Computed values

formula & symmetry & system & method & remark & result \\
\hline
SrHgPb & P63mc & (10-12) surface, ending in half a plane of Hg over Pb & DFT-r2SCAN & - & work function φ 3.63 eV \\
Ca$_5$Sn$_2$As$_6$(1 1 0) surface & No. 55 & Ca-terminated, with As, Ca and SnAs$_2$ beneath & r2SCAN+rVV10 & - & energy of the lowest unoccupied surface state below the CBM 0.24 eV; direction-averaged surface stress (tensile positive) -0.6 N/m \\
KCuZrSe$_3$ & No. 63 & Cu-on-Zr antisite defect, at the chemical potential limit most favorable to the defect & r2SCAN with HSE06 band edges & further charges may be stable & formation energy (E$_F$ = E$_g$/2) 0.48 eV \\
gallium nitride (GaN) & - & pair made of P on the N site and a N monovacancy & DFT-HSE06 & - & total magnetization for charge state q = +3 0 μ_B; total magnetization for charge state q = +1 0 μ_B; total magnetization for charge state q = 0 1 μ_B; total magnetization for charge state q = -1 0 μ_B \\